We ran WC on low-cristobalite AlPO<sub>4</sub> (remark: doubtful: it includes the strain energy of another functional's geometry) and found that its energy relative to the P6422 structure is -12.05 meV/atom. We ran PET-OMat-S (machine-learned potential) on TaAl<sub>2</sub> in Fddd and found that its energy relative to the P6422 structure is -34.43 meV/atom. When VSi<sub>2</sub> in I4/mmm is calculated with RPA@PBEsol (remark: doubtful: it includes the strain energy of another functional's geometry), the energy relative to the P6422 structure is 71.82 meV/atom.